Computed values

Fd-3m C(100) on P42/mnm Bi2MgO6(100) was studied in r2SCAN+rVV10, where its work of interfacial separation equals 3.35 J/m^2, its shortest film–substrate distance equals 1.35 Å and its interface dipole barrier equals -1.78 eV. Within r2SCAN+rVV10, the MoSi₂(001)–Ta(110) interface (remark: this method failed its lab check) is found to have a work of separation (WoS) of 4.57 J/m^2, an adhesion work (no more than twice the surface energy of the metal) of 4.57 J/m^2 and a Young–Dupré contact angle of 53 deg. Within r2SCAN+rVV10, a film of TlBr(100) (Pm-3m) on Cu₂WS₄(001) (I-42m) is found to have a work of interfacial separation of 0.25 J/m^2, a shortest film–substrate distance of 3.62 Å and an interface dipole barrier of -0.10 eV. a film of Al₂Ge₂O₇(11-1) (C2/c) on Cu₂ZnGeS₄(103) (I-42m) was studied in r2SCAN+rVV10, where its work of interfacial separation equals 0.62 J/m^2, its shortest film–substrate distance equals 2.05 Å and its interface dipole barrier equals 0.42 eV. Within r2SCAN+rVV10, Fm-3m CoSi2(110) on Fm-3m MnSe(100) (remark: this method failed a lab check: work of separation) is found to have a work of interfacial separation of 1.18 J/m^2. Fddd TiSi2(001) on P4/nmm LaOF(101) was studied in r2SCAN+rVV10 (remark: this method failed a lab check: work of separation), where its work of interfacial separation equals 1.27 J/m^2. Within r2SCAN+rVV10, Ta(110) on Ti-ended Ti2AlC(0001) (211 MAX structure) is found to have a work of separation (WoS) of 4.86 J/m^2, an adhesion work (no more than twice the surface energy of the metal) of 4.86 J/m^2, a Young–Dupré contact angle of 46 deg and an equilibrium interface separation d_eq of 2.50 Å. Within r2SCAN+rVV10, a film of YMg(110) (Pm-3m) on GdAlO₃(001) (Pnma) (remark: this method failed a lab check: work of separation) is found to have a work of interfacial separation of 2.47 J/m^2. a film of CdTe(110) (F-43m) on HfSe₃(001) (P2₁/m) was studied in r2SCAN+rVV10, where its work of interfacial separation equals 0.21 J/m^2, its shortest film–substrate distance equals 3.80 Å and its interface dipole barrier equals 0.09 eV. Within r2SCAN+rVV10, C2/m TaTe2(20-1) on I4/mmm VNi3(112) is found to have a work of interfacial separation of 1.65 J/m^2, a shortest film–substrate distance of 2.40 Å and a work function of the film minus that of the substrate of -0.24 eV. a film of Sr₃As₄(110) (Fdd2) on Al₂O₃(100) (C2/m) was studied in r2SCAN+rVV10, where its work of interfacial separation equals 0.49 J/m^2, its shortest film–substrate distance equals 2.48 Å and its interface dipole barrier equals 0.13 eV. Within r2SCAN+rVV10, Pnma Ni2Si(001) on C2/m TaSb2(20-1) is found to have a work of interfacial separation of 2.29 J/m^2, a shortest film–substrate distance of 2.43 Å and a work function of the film minus that of the substrate of -0.30 eV. Within r2SCAN+rVV10, a film of CuGaTe₂(110) (I-42d) on AgInSe₂(110) (I-42d) is found to have a work of separation (WoS) of 0.98 J/m^2, a shortest cross-interface distance d_min of 2.41 Å and an interface dipole potential step of -0.23 eV. a film of ZnSe₂(110) (Pa-3) on LaYO₃(001) (Pnma) was studied in r2SCAN+rVV10, where its work of interfacial separation equals 1.34 J/m^2 and its shortest film–substrate distance equals 1.92 Å. Within r2SCAN+rVV10, a film of K₂PtS₂(011) (Immm) on BAs(110) (F-43m) is found to have a work of interfacial separation of 0.38 J/m^2, a shortest film–substrate distance of 3.30 Å and an interface dipole barrier of -1.65 eV. a film of TiC(100) (Fm-3m) on In₅Cl₉(01-12) (R-3c) was studied in r2SCAN+rVV10 (remark: this method failed a lab check: work of separation), where its work of interfacial separation equals 0.33 J/m^2. Within r2SCAN+rVV10, a film of Y₃GaO₆(110) (Cmc2₁) on Bi₄Ge₃O₁₂(110) (I-43d) is found to have a work of interfacial separation of 1.40 J/m^2, a shortest film–substrate distance of 2.12 Å and an interface dipole barrier of -1.34 eV. the corundum-type In₂O₃(11−20)–TiN(001) interface was studied in r2SCAN+rVV10 (remark: this method failed a lab check: a work of adhesion's change between two substrates), where its work of separation (WoS) equals 2.08 J/m^2, its adhesion work (no more than twice the surface energy of the metal) equals 2.08 J/m^2 and its Young–Dupré contact angle equals 80 deg. Within r2SCAN+rVV10, a film of LiTl(100) (Pm-3m) on Cu₂CdSiSe₄(110) (Pmn2₁) (remark: this method failed a lab check: work of separation) is found to have a work of interfacial separation of 0.91 J/m^2. Within r2SCAN+rVV10, Pm-3m LaSn3(100) on I-42m Zr3GeO8(001) (remark: this method failed a lab check: work of separation) is found to have a work of interfacial separation of 1.35 J/m^2. the YF₃(010)–Mo(110) interface was studied in r2SCAN+rVV10 (remark: this method failed a lab check: a work of adhesion's change between two substrates), where its work of separation (WoS) equals 0.65 J/m^2, its adhesion work (no more than twice the surface energy of the metal) equals 0.65 J/m^2 and its Young–Dupré contact angle equals 144 deg. Within r2SCAN+rVV10, a film of BaO(100) (Fm-3m) on AlInAs₂(001) (P-4m2) [zincblende (100)] is found to have a work of interfacial separation of 0.81 J/m^2, a shortest film–substrate distance of 2.10 Å and an interface dipole barrier of -2.20 eV. a film of CdS(11-20) (P6₃mc) on SnSb₂Te₄(0001) (R-3m) was studied in r2SCAN+rVV10, where its work of interfacial separation equals 0.23 J/m^2, its shortest film–substrate distance equals 3.46 Å and its interface dipole barrier equals 0.27 eV. Within r2SCAN+rVV10, Fm-3m NbN(100) on R-3m Bi2Te2S(0001) (remark: this method failed a lab check: work of separation) is found to have a work of interfacial separation of 0.63 J/m^2.